{"compound": "ScGaS3", "system": "atomically thin sheet", "method": "HSE06 hybrid DFT", "remark": "doubtful", "ionisation energy [eV]": 5.5}
{"compound": "SbGaSe2S", "system": "atomically thin sheet, double layer, interlayer rotation 180°, Se at the S top site", "method": "DFT-LDA", "remark": "doubtful", "ionisation energy [eV]": 5.4}